formula  symmetry  case  method  remark  work function [eV]
Au₂Cu  -  (001) surface slab, about 11 Å thick, with Zn for the outermost Au  HSE06  -  3.7
Sc5FeZn4  P4/mmm  (110) surface, 6.8 Å film  HSE12  doubtful  3.9
RhAl₂(101̄0) surface  No. 189  18.4 Å film  HSE06  -  4.7
VSnO₂(112̄0) surface  No. 166  6.1 Å film  HSE03  doubtful: this k-mesh is coarse for a metal  4.1
Fe₂Co₃  -  (0001) surface slab, about 8 Å thick ({111} on the underlying cubic axes), with Pd for the outermost Co  PBEsol  -  4.4
YHf5N6  C2/m  (010) surface, 4.8 Å film  r2SCAN  -  3.6
PdAu4Ag3  I4/mmm  (100) surface, 6.1 Å film  PBEsol  -  5.0
Ca2PtPd  Fm-3m  (110) surface, 9.7 Å film  BEEF-vdW  -  3.3
Zr₃Sn(111) surface  No. 221  7.6 Å film  r²SCAN+SOC  -  4.0
Ta2Cr  I4/mmm  (001) surface, 19.3 Å film  LDA  -  4.4
Sc₄PdIn₃(110) surface  No. 123  4.6 Å film  PBEsol  -  3.7
CaPdAgSi2  -  (100) film, about 10 Å thick, with Cd for the outermost Ag  HSE06  -  4.2